Calculated properties

When In_Pb (site 1 of 2) in Pb3S2Te (C2/c) (1 in 18) is calculated with HSE06 (remark: doubtful), the substitution energy is 0.56 eV. When Cd_In in InTi2N MAX phase (1 in 8) is calculated with PET-OMAD-S (machine-learned potential), the substitution energy is 0.32 eV.